DFT results

Crystal, Case, Functional, ⁷⁵As NQCC [MHz], Integrated spin magnetization in the atom's Voronoi volume [electrons]
zinc-blende gallium(III) arsenide, "gallium-nitrogen pair (Ga_As–N_As), charge +1, spin 1/2, about C1 symmetry, nucleus: As with 4 Ga at 2.44 to 2.47 Å, 4.16 Å from the atom with the most spin", PBEsol on HSE06 geometries, 9.24, 0.045